With rev-vdW-DF2, we obtain for MoCp(CO)2(NO) adsorbed on Mo(110) precovered with 9.1 CO per nm² (supercell area of 1.75 nm²) (remark: this method missed its lab check on clean surfaces; an adsorbed state may be short-lived) an adsorption energy E_ads (negative = bound) of -5.01 eV.
With rev-vdW-DF2, we obtain for N2(ads) on CH2CHCH2-precovered Ir(111) with a CH2CHCH2 areal density of 2.9 × 10^14 cm⁻² (supercell area of 1.03 nm²) (remark: this method missed its lab check on clean surfaces) an adsorption energy E_ads (negative = bound) of -0.53 eV and a weakening of adsorption relative to the clean surface (positive if weaker) of 0.10 eV.
Calculations on SiH2(NHtBu)2 adsorbed on Si(100)-(2×1), with one NH2 and one H on each dimer, and every NH2 on the same side of the row (molecular adsorption, coverage 0.42 nm⁻²) with ωB97M-V//r2SCAN+rVV10 (remark: not checked against measurements) yield an adsorption energy (negative if bound) of -0.73 eV.
Calculations on SiH3CH3 on δ-Ni2Si(100) in the b < a < c setting, Ni-terminated, precovered with CO (5.7 nm⁻²) (supercell area of 1.05 nm²) with r2SCAN+rVV10//rev-vdW-DF2 (remark: the same calculation in rev-vdW-DF2 missed its lab check on clean surfaces; the layer rearranges into a higher form than its reference, and a lower one may exist) yield an adsorption energy E_ads (negative = bound) of -1.63 eV.